{"compound": "clean (0001) surface of ruthenium", "system": "Si atom (bonded to 3 Ru of the surface) of the adsorbed product of the step SiH2Cl* → SiH2* + Cl* (earlier: SiH2Cl2 dissociates at its bond to Cl), coverage 0.99 × 10¹⁴ cm⁻²", "method": "r2SCAN ΔSCF on r2SCAN+rVV10 geometries", "remark": "its lab check passed, but had no case like this; two H had left the Si atom beforehand, which the equation doesn't show; the product may have lower forms", "Si 2p3/2 core-level binding energy relative to EF (calibrated against one experimental peak) [eV]": 98.37}
{"compound": "gas-phase ion-pair formation e⁻ + BMe(OEt) → BMe⁺ + OEt⁻ + e⁻", "method": "PBE0-D3(BJ)//ωB97X-D3(BJ)", "remark": "not checked against measurements", "0 K thermochemical threshold energy [eV]": 11.85}
{"compound": "Ni-terminated δ-Ni2Si(100) with Sb substituted for one Si atom 0.6 Å below the surface", "system": "axis convention b < a < c, Sb relaxes away from the substitutional site", "method": "rev-vdW-DF2", "remark": "this method missed its lab check on pure metals", "segregation energy relative to the equivalent site 3.5 Å below the surface (negative if this site is favored) [eV]": -1.86}
{"compound": "perovskite SrTiO3/BaTiO3 (110) superlattice", "system": "1 and 3 cation planes in turn, stress-free, space group Pm, pseudocubic axes a ≤ b, single domain at 0 K and fixed strain", "method": "r2SCAN+rVV10 with PBEsol's Born charges and ε∞", "remark": "this method missed its lab check; the cell is polar, so this may be a frozen ferroelectric's response; omits the quantum motion that keeps real SrTiO3 non-polar", "directionally averaged static relative permittivity εr": 70.6, "cross-plane static dielectric constant κ": 72.5, "static dielectric constant along a": 60.6, "static dielectric tensor component εbb": 60.6, "total (ionic + electronic) dielectric constant in the c direction": 90.7}
{"compound": "amorphous In-Ga-Zn oxide (In:Ga:Zn = 1:4:1)", "system": "Ga atom (bonded to 5 O; 3.97 Å from the defect) at an O vacancy holding two H (charge 0; as two H on metals; the missing O was bonded to 1 In and 2 Ga; nearest metals Ga at 2.1 Å, Ga at 2.4 Å, In at 2.5 Å, Ga at 2.9 Å and Ga at 3.3 Å)", "method": "r2SCAN", "remark": "such values missed their lab check; a learned potential made the glass", "⁷¹Ga quadrupolar coupling constant C_Q [MHz]": -10.3, "η (EFG)": 0.84}
{"compound": "aqueous [Ga(C2H4N4)(OH)(H2O)4]²⁺", "system": "octahedral, singlet, ligand bound by 1 ring N, protonated at ring N; ligand, in any protonation state: 3-amino-1,2,4-triazole", "method": "ωB97M-V/SMD//B3LYP-D4 with 12 explicit outer waters", "combined IAO charge of all outer-sphere H2O molecules [e]": 0.58}
{"compound": "diamond cubic Si", "space_group": "Fd-3m", "system": "Bi on Si's site next to Sn on Si's site, charge +1, atom: Si with 3 Si at 2.33 to 2.34 Å and 1 Bi at 2.61 Å, 2.6 Å from the defect", "method": "PBEsol ΔSCF on r2SCAN geometries", "remark": "such values missed their lab check; one k-point can split like atoms by about 0.3 eV; the frozen core may make Si's shifts 10 to 20% too large", "EB(Si 2p) − EB(Si 2p, perfect crystal) [eV]": 0.45}
{"compound": "amorphous mixed oxide of indium, gallium and zinc in the atomic proportions 3:1:2", "system": "O atom (bonded to 3 In and 1 Zn; 2.83 Å from the defect) at an O vacancy holding one H (charge +1; as H on metal; the missing O was bonded to 3 In; nearest metals In at 2.0 Å, In at 2.3 Å, In at 2.5 Å, Zn at 3.6 Å and In at 3.7 Å)", "method": "r2SCAN", "remark": "such values missed their lab check; a learned potential made the glass", "C_Q(¹⁷O) [MHz]": -2.52, "η (EFG)": 0.54}
{"compound": "SiH(SiH3)2-GeH3 + HO2⁻ reaction in aqueous solution (Si–Ge bond oxidation, SiGe cluster model)", "system": "1 M etchant, +3 explicit H2O, multi-step oxidation", "method": "ωB97M-V/SMD//B3LYP-D4", "remark": "this method missed its lab check; ωB97M-V's barriers for Ge and SiGe are far above those from measured etch rates", "activation free energy at 25 °C (largest rise from the reactants or any earlier minimum) [kJ mol⁻¹]": 49.9, "log10 of the reaction rate per bond in 1/s from the Eyring equation at 25 °C with 1 M etchant": 4.0, "common logarithm of the per-bond second-order rate constant k2 in L mol⁻¹ s⁻¹ (Eyring theory, 25 °C, infinite dilution)": 4.0}
{"compound": "gas-phase dissociation ZrCpH → ZrCp + H", "method": "r2SCAN-D4//ωB97X-D3(BJ)", "remark": "not checked against measurements; a ground state's spin is unsure", "bond cleavage energy at 0 K [eV]": 3.06}
{"compound": "the gas-phase dissociation TaO(NH2)2 → Ta(NH2)2 + O", "method": "CCSD(T)//ωB97X-D3(BJ)", "remark": "not checked against measurements", "bond cleavage energy at 0 K [eV]": 8.26}
{"compound": "zincblende SiGe", "system": "Cu(i) center, an ordered alloy, charge 0, spin 1/2, about Td symmetry, nucleus: Si with 4 Ge at 2.40 Å, 4.61 Å from the atom with the most spin, mean of 12 alike", "method": "HSE06", "remark": "probably depends on the cell's size", "integrated spin magnetization in the atom's Voronoi volume [electrons]": 0.013, "p contribution to the site's PAW-sphere spin magnetisation [electrons]": 0.003}